{"formula": "CaZnOS", "sg": "P63mc", "xc": "optB88-vdW", "E_f [eV per atom]": -2.1}
{"formula": "kagome Fe3Sn2", "xc": "r2SCAN0", "E_f [eV per atom]": 0.0}
{"formula": "B4C", "sg": "Cm", "experimental value": "B4C (R-3m): formation enthalpy -71.13 kJ/mol, or -0.1474 eV/atom (298 K)", "xc": "HSE06+D3", "E_f [eV per atom]": -0.1}
{"formula": "orthorhombic SiS2", "experimental value": "formation enthalpy -250.6 kJ/mol (298 K)", "xc": "hybrid DFT (HSE06)", "E_f [eV per atom]": -0.8}